Simulation summary

CaZnAsF (space group P4/nmm)
functional: r²SCAN
V/N: 17.3 Å^3/atom

Pb2SbI (space group R-3m)
functional: r²SCAN+rVV10
density of states at the Fermi level with spin-orbit coupling: 0.04 per eV per atom

HfTiIrPd (space group F-43m), 193Ir Mössbauer parameters
functional: r²SCAN
iridium isomer shift referenced to metallic iridium: 2.14 mm/s
QS(Ir): 0.00 mm/s

Rb2HgPtBr6 (space group Fm-3m)
functional: r²SCAN+rVV10
partial DOS of Hg 5d states at EF per eV and Hg atom: 0.002
partial DOS of Pt 5d states at EF per eV and Pt atom: 0.25
partial DOS of Br 4p states at EF per eV and Br atom: 0.049

AgInHfS4 (space group Imma)
functional: r²SCAN
bulk modulus: 73.3 GPa

YMnRh2 (space group Fm-3m)
functional: r²SCAN
closest Mn–Rh contact distance: 2.80 Å
closest Y–Rh contact distance: 2.80 Å

Ca2NiAl4Ge2 (space group I4/mmm)
functional: r²SCAN
average imaginary part of the interband relative permittivity (800–2500 nm): 12

Ca6Cu2Zn (space group Immm)
functional: r²SCAN
μ_0M_s: 0.023 T
spin polarization at the Fermi level: 1 %